With ωB97X-D3(BJ), we obtain for the gas-phase reaction Ru(C2H5)Cp(CO)2 + SiH3NHSiH3 → Ru(N(SiH3)2)Cp(CO)2 + C2H6 (second reactant: a molecular model of an imide bridge; surface modeled: silicon nitride) an internuclear separation of the reacting Ru–C bond in the first reactant of 2.13 Å, a Mayer bond order (MBO) of the reactive Ru–C bond in the first reactant of 0.91, a q(Ru) (Hirshfeld, reactant 1) of 0.33 e, a H–N interatomic distance for the bond undergoing reaction in the second reactant of 1.01 Å and a MBO of the reacting H–N bond in reactant 2 of 0.91. Calculations on the transition state of the gas-phase reaction Ru(cyclo[CHCHCHCHN])(EtCp) + Si(NH2)4 → Ru(cyclo[CHCHCHCHN])(NH2) + Si(NH2)3(cyclo[C(CH2CH3)CHCHCHCH]) (singlet path, step 1 of 2; second reactant: a molecular model of an amino group; surface modeled: silicon nitride) with ωB97X-D3(BJ) yield a scissile Ru–C bond distance of 2.09 Å, a Mayer bond order of the Ru–C bond broken in the reaction of 1.68, a scissile Si–N bond distance of 1.84 Å, a Mayer bond order of the Si–N bond broken in the reaction of 0.84, a Ru-N bond distance (bond that forms during the reaction) of 2.10 Å and a Mayer bond order of the new Ru–N bond made by the reaction of 0.53.